{"formula": "theta-aluminum(III) oxide", "sg": "C2/m", "case": "Si atom occupying an Al lattice site, charge 0, spin 1/2, on the Al site with 4 O at a mean 1.77 Å, about C1 symmetry, nucleus: Al with 6 O at 1.82 to 2.01 Å, 3.28 Å from the atom with the most spin", "xc": "DD-PBE0 on HSE06 geometries", "remark": "this charge is never the stable one", "quadrupole coupling eQVzz/h of ²⁷Al [MHz]": -5.22, "net spin on the atom (in its Voronoi cell) [electrons]": 0.017}
{"formula": "w-aluminium nitride", "case": "C atom occupying a N lattice site neighboring a C atom occupying a N lattice site, charge +1, spin 1/2, about Cs symmetry, nucleus: Al with 3 N at 1.86 to 1.91 Å and 1 C at 2.16 Å, 2.16 Å from the atom with the most spin, mean of 2 alike", "xc": "PBEsol on HSE06 geometries", "remark": "this charge is never the stable one", "quadrupole coupling eQVzz/h of ²⁷Al [MHz]": 7.68, "net spin on the atom (in its Voronoi cell) [electrons]": 0.053}